Crystal & Symmetry & Case & Functional & Remark & Result \\
\hline
zinc-blende GaN & F-43m & +0.75% biaxial strain in the (001) plane & DFT-LDA & doubtful: it includes the strain energy of another functional's geometry & energy difference ΔE with respect to the unstrained lattice 6.587 meV per atom \\
O$_{4}$SiTi & Cmmm & uniaxial [001] strain of +4.5% & rigid-ion Morse (force field) & - & energy difference ΔE with respect to the unstrained lattice 18.06 meV per atom; stress along the uniaxial loading direction (positive for tension) 13.16 GPa \\
zinc-blende InAs & F-43m & -2% uniaxial strain along [001] & GGA-PBEsol & - & energy difference ΔE with respect to the unstrained lattice 1.490 meV per atom; stress along the uniaxial loading direction (positive for tension) -0.861 GPa \\
CdHgO2 & P4/mmm & +0.75% uniaxial strain along [100] & SevenNet-l3i5 (machine-learned potential) & - & energy difference ΔE with respect to the unstrained lattice 0.214 meV per atom; stress along the uniaxial loading direction (positive for tension) 0.636 GPa \\